According to r2SCAN+rVV10, Rb3Sc3US8 (R-3m) has an electrons per atom (filled shells, S 3p) of 4.8 and a band centre from the valence band top (filled shells, S 3p) of -2.90 eV.
According to r²SCAN, BaLaON (Pmc21) has an electrons per atom (filled shells, Ba 5p) of 5.9, a band centre from the valence band top (filled shells, Ba 5p) of -12.24 eV, an electrons per atom (filled shells, La 5d) of 1.6, a band centre from the valence band top (filled shells, La 5d) of -1.85 eV, an electrons per atom (filled shells, La 4f) of 0.2 and a band centre from the valence band top (filled shells, La 4f) of -1.50 eV.
According to r2SCAN+U, Na₂FeTeO₆ (R3, rhombohedral) has an electrons per atom (filled shells, O 2p) of 5.0 and a band centre from the valence band top (filled shells, O 2p) of -2.76 eV.
According to r²SCAN, Sc₂Ru₂Ga (P4/mbm, tetragonal) has an electrons per atom (filled shells, Sc 3d) of 1.7, a band centre from the Fermi level (filled shells, Sc 3d) of -2.42 eV, an electrons per atom (filled shells, Ru 4d) of 7.6, a band centre from the Fermi level (filled shells, Ru 4d) of -2.30 eV, an electrons per atom (filled shells, Ga 4s) of 1.2 and a band centre from the Fermi level (filled shells, Ga 4s) of -7.20 eV.